Simulation summary

VNbSi2 (space group #166) was studied in PBEsol, where its atomic volume equals 15.2 Å^3/atom.